Calculated properties

α-cristobalite SiO2(101) with 4.9 single silanols per nm², reaction O-SiMe2(NMe2)* + NH2 → O-SiMe(NMe2)(CH2)* + NH3 (hydrogen abstraction by a radical; following O-H* + SiMe2(NMe2)2 → O-SiMe2(NMe2)* + HNMe2; the grafted Si is bonded to one O of the surface), 1.63 nm² cell
functional: transition-state theory on r2SCAN+rVV10
remark: not checked against measurements; depends on whether the radical takes a hydrogen bond
common logarithm of the rate constant in s⁻¹ for the adsorbed reactant to cross the barrier at 300 °C: 9.6